Calculated properties

Q: What does r2SCAN, harmonic give for trigonal MnPtAsO6 (P-31c)?
A: The lowest optical phonon at Γ (negative if imaginary) by r2SCAN is 72 cm⁻¹, the highest phonon at Γ without the LO shift by r2SCAN is 678 cm⁻¹, the lowest phonon among the waves that double the cell (negative if imaginary) by r2SCAN is 42 cm⁻¹, the most imaginary phonon (negative, or 0 if there is none) by r2SCAN is 0 cm⁻¹, the top of the phonon spectrum by r2SCAN is 689 cm⁻¹ and the mean phonon frequency by r2SCAN is 414 cm⁻¹.

Task: estimate the r2SCAN+rVV10, harmonic result for Sc4SiTe3 (P63/mmc) (element: Te).
Answer: lowest optical phonon at Γ (negative if imaginary) by r2SCAN 39 cm⁻¹, highest phonon at Γ without the LO shift by r2SCAN 315 cm⁻¹, lowest phonon among the waves that double the cell (negative if imaginary) by r2SCAN 22 cm⁻¹, most imaginary phonon (negative, or 0 if there is none) by r2SCAN 0 cm⁻¹, top of the phonon spectrum by r2SCAN 333 cm⁻¹ and mean phonon frequency by r2SCAN 170 cm⁻¹

Q: What does r2SCAN, harmonic give for Ca2PtO4 (Cmmm)?
A: The lowest optical phonon at Γ (negative if imaginary) by r2SCAN is 121 cm⁻¹, the highest phonon at Γ without the LO shift by r2SCAN is 544 cm⁻¹, the lowest phonon among the waves that double the cell (negative if imaginary) by r2SCAN is 21 cm⁻¹, the most imaginary phonon (negative, or 0 if there is none) by r2SCAN is 0 cm⁻¹, the top of the phonon spectrum by r2SCAN is 608 cm⁻¹ and the mean phonon frequency by r2SCAN is 346 cm⁻¹.

Task: estimate the r2SCAN, harmonic result for 9R perovskite barium metasilicate (element: Si).
Answer: lowest optical phonon at Γ (negative if imaginary) by r2SCAN 111 cm⁻¹, highest phonon at Γ without the LO shift by r2SCAN 802 cm⁻¹, lowest phonon among the waves that double the cell (negative if imaginary) by r2SCAN 77 cm⁻¹, most imaginary phonon (negative, or 0 if there is none) by r2SCAN 0 cm⁻¹, top of the phonon spectrum by r2SCAN 813 cm⁻¹ and mean phonon frequency by r2SCAN 395 cm⁻¹